At the GGA-PBE level, the Ag_Fe defect in MoSi2-type Al₂Fe [I4/mmm] (11.1% Ag substitution) shows a computed electronic gap between occupied and empty levels of 0.000 eV.

According to GGA-PBE, Hg3Zn3S4Se2 [P3m1] has a computed electronic gap between occupied and empty levels of 0.000 eV.

According to PBE+D4, ordered In₀.₇₅Ga₀.₂₅Te₀.₅Se₀.₅ [P3m1] has a computed electronic gap between occupied and empty levels of 0.136 eV.

At the PBE+D3(BJ) level, a neutral S vacancy in 2H-MoS2 [P63/mmc] (under +1% of biaxial strain in the (0001) plane, 24-atom cell) shows a computed electronic gap between occupied and empty levels of 0.144 eV.

At the PBE+D3(BJ) level, the P_S defect (site 1 of 5) in S₅SeZn₆ [P3m1] (20% P substitution) shows a computed electronic gap between occupied and empty levels of 0.000 eV.

According to PBE0, a neutral In-on-P antisite (next to 1 Al and 3 In) in In3AlGa2P6 [P31m] (36-atom cell) has a computed electronic gap between occupied and empty levels of 1.192 eV and a maximum local spin moment of 0.334 μ_B.

According to HSE, the As_C defect in a sheet of carbon (1 in every 32 substituted) has a computed electronic gap between occupied and empty levels of 0.940 eV, a total spin magnetic moment of the cell of 1 μ_B and a maximum local spin moment of 0.119 μ_B.

At the PBE0 level, a neutral K vacancy in KMgAs [Pmmn] (under -3% of biaxial strain in the (100) plane (on the ordered crystal's own axes), 24-atom cell) shows a computed electronic gap between occupied and empty levels of 0.000 eV.

At the GGA-PBEsol level, the V_In× defect (site 3 of 6) in As₅In₆P [Cm] (supercell size: 36 atoms) shows a computed electronic gap between occupied and empty levels of 0.000 eV.

At the HSE level, Hf substituting for La (site 1 of 3) in Cs3La3Si2I4 [Cc] (1 in 6) shows a computed electronic gap between occupied and empty levels of 0.649 eV, a total spin magnetic moment of the cell of 1 μ_B and a maximum local spin moment of 0.226 μ_B.

According to DFT-LDA, Sc substituting for Mo in WMoS2Se2 [P-6m2] (1 in 4) (remark: doubtful: the moment doesn't fit the electron count, so bands are partly filled on this k-mesh) has a computed electronic gap between occupied and empty levels of 0.000 eV.

According to GGA-PBEsol, the V_Sn× defect in ordered Sn₀.₂₅Ge₀.₇₅ [P6₃mc] (supercell size: 32 atoms) has a computed electronic gap between occupied and empty levels of 0.000 eV.

According to GGA-PBEsol, the Al_Zn defect in ordered Hg₀.₅Zn₀.₅S₀.₅Se₀.₅ [P3m1] (1 in every 9 substituted) has a computed electronic gap between occupied and empty levels of 0.000 eV.

At the HSE06@PBE level, Ag₂O₆SiTe [R3] shows a computed electronic gap between occupied and empty levels of 2.231 eV.

According to HSE, Nb substituting for Mo (site 2 of 4) in Mo4S3Se5 [P3m1] (1 in 12) has a computed electronic gap between occupied and empty levels of 0.000 eV.

According to r²SCAN, the Bᵢ× defect in cubic strontium disilicide (supercell size: 24 atoms) has a computed electronic gap between occupied and empty levels of 0.000 eV.

At the GGA-PBEsol level, CGeSi₁₄ [P4̄m2] shows a computed electronic gap between occupied and empty levels of 0.000 eV.

At the GGA-PBEsol level, the Hᵢ× defect in As₃B₂Ga [P3m1] (supercell size: 24 atoms) shows a computed electronic gap between occupied and empty levels of 0.000 eV and a computed width of the largest electronic gap close to E_F of 0.271 eV.

At the GGA-PBEsol level, the Ca_Sr defect (12-fold site) in ordered Ba₁.₅Sr₁.₅PbO [P4̄m2] (16.7% Ca substitution) shows a computed electronic gap between occupied and empty levels of 0.000 eV.

According to DFT-LDA, Sb substituting for Ge (next to 2 Si and 2 Sn) in SnSi3Ge4 [Amm2] (under +2.4% of biaxial strain in the (001) plane, 25% Sb) has a computed electronic gap between occupied and empty levels of 0.000 eV.

At the GGA-PBE level, As₂In₃P [Imm2] shows a computed electronic gap between occupied and empty levels of 0.000 eV.

According to MS2, the Ga_Ti defect (site 1 of 2) in MnNiO₆Ti₂ [R3] (1 in every 8 substituted) (remark: not the ground state) has a computed electronic gap between occupied and empty levels of 0.000 eV.

According to r²SCAN, S substituting for As in In2NAs [Pmn21] (under +2.4% of biaxial strain in the (001) plane (on the ordered crystal's own axes), 25% S) has a computed electronic gap between occupied and empty levels of 0.000 eV.

At the revPBE+D3(BJ) level, the Bi_Te defect in ordered Cd₀.₅Zn₀.₅Te [P4̄m2] (25% Bi substitution) shows a computed electronic gap between occupied and empty levels of 0.000 eV.

According to GGA-PBEsol, the Sb_Te defect in trigonal tellurium (5.56% Sb substitution) has a computed electronic gap between occupied and empty levels of 0.000 eV.

According to PW91, ordered Sb₂Se₁.₅Te₁.₅ [C2/m] has a computed electronic gap between occupied and empty levels of 0.000 eV.

At the GGA-PBE level, the S_Se defect (site 4 of 7) in ordered HfSe₁.₇₅Te₀.₂₅ [Pm] (1 in every 14 substituted) shows a computed electronic gap between occupied and empty levels of 0.000 eV.

According to DFT-LDA, the Sb_S defect (site 1 of 5) in HfS₅SeSn₂ [P3m1] (20% Sb substitution) has a computed electronic gap between occupied and empty levels of 0.000 eV.

According to PBE0, the V_As× defect in ordered AlP₀.₇₅As₀.₂₅ [R3m] (supercell size: 32 atoms) has a computed electronic gap between occupied and empty levels of 0.000 eV.

At the DFT-LDA level, the I_Se defect (site 3 of 5) in ordered WSe₁.₂₅Te₀.₇₅ [P3m1] (20% I substitution) shows a computed electronic gap between occupied and empty levels of 0.000 eV.

At the GGA-PBEsol level, Zn substituting for Al (next to 1 As, 1 P and 2 Sb) in Al5GaP2As3Sb [Cm] (6.67% Zn) shows a computed electronic gap between occupied and empty levels of 0.000 eV.

At the mBJ level, the N_O defect (site 2 of 4) in ordered Hf₀.₅Zr₀.₅O₂ [Pc] (12.5% N substitution) shows a computed electronic gap between occupied and empty levels of 2.647 eV.